At the DFT-LDA level, Zr<sub>2</sub>CN (No. 62) (remark: doubtful: it includes the strain energy of another functional's geometry) shows a ΔE relative to the Pm configuration of 9.340 meV atom⁻¹.

According to GGA-PBEsol, indium(III) phosphide (InP) (-0.75% uniaxial deformation along [110]) has a min. optical phonon freq. at Γ (imag. as negative) of 295.7 1/cm.

In experiments on unstrained AgBr (rocksalt, Fm-3m), the electron mass is 0.288 m_e (polaron mass, cyclotron resonance). At the r²SCAN level, rock-salt AgBr (Fm-3m) (-1% biaxial strain in the (111) plane) shows a CBM effective mass of 0.22 m_e.

According to PBE+D3(BJ), an isolated sheet of TiPt<sub>2</sub>Se<sub>3</sub>S<sub>3</sub> (keeping the SnPt<sub>2</sub>Se<sub>3</sub>S<sub>3</sub> lattice) has a mean nearest-neighbour distance of 2.471 Å, a thickness between the outermost atoms of 12.46 Å and a mean distance between the titanium site and the 6 closest atoms of 2.537 Å.

At the WC level, L12 TiPd<sub>3</sub> (No. 221) shows a mean Fermi velocity ⟨v<sub>F</sub>⟩ of 2.508 10⁵ m/s, a Hill-averaged shear modulus G<sub>H</sub> of 100.7 GPa, a modulus of elasticity (Hill average) of 260.3 GPa, a C11 of 306.1 GPa, a C12 of 159.3 GPa and a C44 of 124.5 GPa.

According to GGA-PBE, Al<sub>3</sub>InP<sub>4</sub> (No. 215) has a calculated minimum direct band gap of 1.753 eV.

According to HSE03, La2RuAlO6 (P4/mmm) has a net magnetization of 0.1 Bohr magnetons per atom.

According to HSE06@PBE, Ba<sub>2</sub>InSbSe<sub>5</sub> (No. 36) (biaxially strained by +1.5% in the (001) plane) has a calculated minimum direct band gap of 1.908 eV.

At the PBE+D3(BJ) level, MoSSe (No. 187) shows a volume of 18 Å³ per atom.

According to GGA-PBEsol, cadmium metastannate (CdSnO<sub>3</sub>) (No. 12) (biaxially strained by -1.2% in the (001) plane) has a maximum first-shell O–neighbour separation r<sub>max</sub> of 2.217 Å and a strain perpendicular to the (001) plane of 1.746 %.

According to PBEsol+D3, MgZn<sub>2</sub>O<sub>3</sub> (No. 8) (Cm ordering, 39% unlike pairs) has a formation energy from the elements of -1.9 eV/atom.

According to PBE+D3(BJ), Re<sub>2</sub>S<sub>3</sub>Te (No. 44) (keeping the W<sub>2</sub>S<sub>3</sub>Te lattice) has a mean nearest-neighbour distance of 2.442 Å and a mean distance between the rhenium site and the 6 closest atoms of 2.499 Å.

At the PET-OMat-S (machine-learned potential) level, Pt<sub>5</sub>Ni<sub>3</sub>Ge<sub>2</sub>Si<sub>6</sub> (No. 6) (+0.75% uniaxial deformation along [100]) shows a strain energy E<sub>s</sub> of 0.426 meV atom⁻¹ and a σ<sub>uniaxial</sub> (tensile > 0) of 1.237 GPa.

At the GGA-PBEsol level, Hf<sub>3</sub>C<sub>2</sub> (No. 194) shows a formation energy from the elements of -0.8 eV/atom.

At the PET-OMat-S+D3(BJ) (machine-learned potential) level, Sn<sub>2</sub>S<sub>3</sub>Se (No. 11) (biaxially strained by -0.75% in the (001) plane) shows a volume of 23 Å³ per atom.

According to PBE0@PBE, gamma-SnF2 (P41212) has a calculated minimum direct band gap of 5.547 eV.